Calculated properties

crystal; space group; case; functional; remark; result; lab value
NiTa2NbN4; Pnnm; -; r2SCAN; the magnetic order is undecided; magnetic moment 0.00 μB per atom; -
GaSnSbSe5; P21/m; -; r2SCAN+rVV10; -; mean atomic volume 26.6 A^3/atom; -
Na3PbS; R-3m; -; HSE06 with spin-orbit coupling; -; theoretical E_gap 0.51 eV; -
Ag2Bi2O3; C2; -; r2SCAN+rVV10; -; theoretical E_gap 0.00 eV; -
FeCo4; I4/m; -; r2SCAN; -; magnetic moment 2.10 μB per atom; Fe0.2Co0.8 (alloy): saturation moment per atom = 1.95 μB
AgGaAl2; R-3m; -; r2SCAN; -; mean atomic volume 16.6 A^3/atom; -
CrSi3; Pmma; -; r2SCAN; -; "theoretical density 4.02 g/cc; energy above the lowest-energy combination of other phases 96 meV atom⁻¹; E_coh per atom 4.48 eV atom⁻¹; total DOS at the Fermi energy 0.15 per eV per atom"; -
SiB2O5; P-1; no spin; r2SCAN+rVV10; -; theoretical E_gap 6.84 eV; -
elemental bismuth; I4/mcm; -; PBEsol; -; "theoretical density 11.24 g/cc; energy above the lowest-energy combination of other phases 43 meV atom⁻¹; total DOS at the Fermi energy 0.54 per eV per atom"; Bi (rhombohedral, R-3m): density = 9.8 g/cm³ (298 K)
ordered CaGe0.5Si0.5O3; P21/c; -; r2SCAN; -; "theoretical density 4.72 g/cc; energy above the lowest-energy combination of other phases 139 meV atom⁻¹; E_coh per atom 5.72 eV atom⁻¹"; -
GaCrGeS5; P-1; -; r2SCAN+rVV10; -; theoretical direct band gap 1.59 eV; -
GaMo3N5; P21/m; -; r2SCAN+rVV10; -; mean atomic volume 10.8 A^3/atom; -
(100)-oriented Co3Ni24Ge5 surface; Pm-3m; -; r2SCAN; -; E_surf 2.20 J/m²; -
Mg2CoO4; Fd-3m; -; r2SCAN; -; magnetic moment 0.00 μB per atom; -
CdFe2Te4; P21; -; HSE06; -; theoretical E_gap 1.42 eV; -
RbLiS; P4/nmm; -; a search for other structures (r2SCAN, from learned potentials' guesses); -; energy of the lowest competing structure found in a search relative to this crystal 24 meV atom⁻¹; -
Sr3Fe2B4C4AsP; Aea2; -; PBEsol; the magnetic order is undecided; magnetic moment 0.00 μB per atom; -
Ni2TiO5; P1; -; r2SCAN+U; -; formation enthalpy -1.77 eV atom⁻¹; -
BiCu3SnS4; Pm; -; r2SCAN+rVV10; -; mean atomic volume 20.7 A^3/atom; -
C5A3; Cmc21; -; HSE06; -; theoretical direct band gap 6.00 eV; -
CaMgFe4O8; P-31m; -; HSE06; -; mean atomic volume 12.2 A^3/atom; -
PbSn6GeS8; Cm; -; r2SCAN+rVV10; -; magnetic moment 0.00 μB per atom; -
MgVSe2; R-3m; -; r2SCAN; -; B0 74 GPa; -
(321)-oriented W3Al surface; Pm-3n; -; r2SCAN; -; E_surf 3.33 J/m²; -
La2Zn3P4; P21/m; -; r2SCAN+rVV10; -; mean atomic volume 20.4 A^3/atom; -
CaFeIrSi2; I-4m2; double counting: fixed, bands: r2scan, kelvin: 600; r2SCAN+DMFT at 600 K with a fixed double counting, paramagnetic; -; "paramagnetic DMFT band gap 0.0 eV; DFT+DMFT mass enhancement factor 1.48; Sommerfeld parameter γ per f.u. in dynamical mean-field theory (DMFT) 11.8 mJ/(mol K²); largest PM-state long-lived site magnetic moment along one axis calculated with DMFT 0.57 μB; largest unscreened (instantaneous) local moment along one axis within DMFT 1.76 μB"; -
Mn2Rh2S5; Pca21; -; r2SCAN+rVV10; -; theoretical E_gap 0.53 eV; -
Ca8CoBi3N3; P4/mmm; -; r2SCAN+rVV10; -; mean atomic volume 22.1 A^3/atom; -
LiZrON; Cmcm; -; r2SCAN+rVV10; -; B0 144 GPa; -
Hf2Ti3Fe8Sb3; Pm-3m; -; r2SCAN; -; "maximum magnetic moment on an individual atom 1.66 μB; magnetization 0.00 T; absolute spin polarisation at the Fermi level 0.00 %"; -
TiMo4Ga2; P2/m; -; r2SCAN; -; "theoretical density 8.91 g/cc; energy above the lowest-energy combination of other phases 34 meV atom⁻¹; E_coh per atom 4.94 eV atom⁻¹; total DOS at the Fermi energy 0.48 per eV per atom"; -
LiFeP2O7; C2; (20-1) surface; r2SCAN+U; -; E_surf 0.94 J/m²; -